Simulation summary

NaSO2 [P2/c], (001) surface, 5.8 Å film / GGA-PBEsol / ionisation energy: 4.41 eV
MgAs2, (001) film, about 8 Å thick, with P for the outermost As / optB88-vdW / ionisation energy: 4.59 eV
CdI2, Hg substituting for Cd in a sheet, 1 in 16 / HISS / ionisation energy: 7.29 eV
KAs [P212121], (001) surface, 17.3 Å film / r²SCAN / ionisation energy: 1.97 eV
CuF₃, substitutional Br on the F site (Br_F) in a sheet, sublattice concentration 1/24 / r²SCAN (remark: doubtful) / ionisation energy: 9.28 eV
YSeO₃F (010) surface [No. 11], 10.5 Å slab / r²SCAN / ionisation energy: 6.89 eV
SnTe₂ (0001) surface [No. 164], 5.7 Å slab / HSE / ionisation energy: 5.92 eV
Ga2SnTe [I-42d], (110) surface, 6.5 Å film / r²SCAN / ionisation energy: 4.60 eV
SrH₄N₂ (110) surface [No. 141], 5.8 Å slab / HSE / ionisation energy: 4.96 eV
Rb2ZrBr6, (111) film, about 12 Å thick (on the ordered crystal's own axes), with Cs for the outermost Rb / GGA-PBEsol / ionisation energy: 6.16 eV
Sn₃O₄ [No. 14], free-standing 2D crystal, 1 ML / r2SCAN+D3(BJ) / ionisation energy: 5.59 eV
Pb₄SnSe₂Te₃ (100) surface [No. 44], 8.9 Å slab / r2SCAN+rVV10 / ionisation energy: 4.79 eV